First-principles data

Ni$_3$O$_6$W (R3, #146)
functional: PET-OMat-S (machine-learned potential)
single-crystal elastic constant C44: 74.89 GPa
ν$_{VRH}$: 0.296
aggregate compressional wave velocity V$_P$: 6.112 km s⁻¹
shear sound speed (polycrystalline): 3.292 km s⁻¹
θ$_D$ from elastic constants: 496.5 K

FeO$_3$Sc (R3c, #161)
functional: PBEsol
remark: doubtful
magnetic moment: 0.20 μB per atom